crystal & space group & functional & remark & enthalpy of formation [eV atom⁻¹] \\
\hline
Nb2AlC MAX phase & P63/mmc & LDA & doubtful: it includes the strain energy of another functional's geometry & -0.58 \\